First-principles data

According to r²SCAN+SOC, hexagonal Ca2Cu2AsSb [P-6m2, No. 187] has a formation energy of -0.84 eV per atom.
According to r2SCAN meta-GGA, monoclinic ordered Ba0.2Sr0.8O [C2/m, No. 12] has a formation energy of -2.92 eV per atom.
At the HSE06 hybrid DFT level, cubic ZnCu3 [Fm-3m, No. 225] shows a formation energy of -0.06 eV per atom. Measurements on ZnCu3 (phase not stated) find a formation enthalpy of -30.1 kJ/mol (298 K).
At the DFT-LDA level, orthorhombic ZrGe [Pnma, No. 62] (remark: doubtful: it includes the strain energy of another functional's geometry) shows a formation energy of -0.91 eV per atom.
At the MACE-MPA-0 (machine-learned potential) level, monoclinic ordered Rb0.5Li0.5O3 [C2/m, No. 12] (remark: doubtful: it relaxed to a cell whose proportions differ from the given one's by over 8%) shows a formation energy of -0.79 eV per atom.
According to r2SCAN meta-GGA, monoclinic Ag6Zn [C2/m, No. 12] has a formation energy of 0.00 eV per atom.
According to r2SCAN meta-GGA, orthorhombic BaAg2SiS4 [I222, No. 23] has a formation energy of -1.09 eV per atom.
At the HSE06 hybrid DFT level, tetragonal HfZr2CN2 [I4mm, No. 107] (remark: doubtful: it includes the strain energy of another functional's geometry) shows a formation energy of -1.61 eV per atom.
At the r²SCAN+SOC level, tetragonal LaAlSi [I41md, No. 109] shows a formation energy of -0.75 eV per atom.
At the rSCAN level, cubic Sc6B2InSn [Fm-3m, No. 225] (remark: doubtful: it includes the strain energy of another functional's geometry) shows a formation energy of -0.61 eV per atom.
According to HSE06 hybrid DFT, CdGe2SeTe2 [P3m1] (remark: doubtful: it includes the strain energy of another functional's geometry) has a formation energy of -0.20 eV per atom.
At the DFT (PBEsol) level, tetragonal BaTiN2 [I-42d, No. 122] shows a formation energy of -1.34 eV per atom.